First-principles data

monoclinic CaLaZnSbO6 (space group Cm, No. 8) was studied in PBEsol+U, where its effective mass of electrons equals 0.44 mₑ.
BeCd3STe3 (space group R3m) was studied in HSE06, where its effective mass of electrons equals 0.16 mₑ.